{"formula": "tetragonal Co6 Mn1 Pt1", "sg": "P4/mmm, No. 123", "case": "+1.5% biaxial strain in the (100) plane", "xc": "DFT-PBEsol", "mean atomic volume [Å³ per atom]": 11.2}
{"formula": "orthorhombic Ag2 Au1 Ir1", "sg": "Pmm2, No. 25", "xc": "DFT-PBE", "lattice parameter a [Å]": 2.834, "b lattice parameter [Å]": 4.806, "c [Å]": 4.944, "ρ_calc [g/cc]": 14.91, "average distance from each atom to its closest neighbor [Å]": 2.814}
{"formula": "tetragonal K1 La1 O6 Sn2", "sg": "P4/mmm, No. 123", "case": "-3% uniaxial strain along [001]", "xc": "PBE+D3(BJ)", "electron band mass [m₀]": 0.20}
{"formula": "rhombohedral ordered In0.8Ga0.2Bi", "sg": "R3m, No. 160", "xc": "DFT-PBE", "ρ_calc [g/cc]": 6.719, "average distance from each atom to its closest neighbor [Å]": 2.914, "lattice parameter a [Å]": 4.792, "c [Å]": 58.69, "average distance from the Bi site to its 4 nearest neighbors [Å]": 2.935}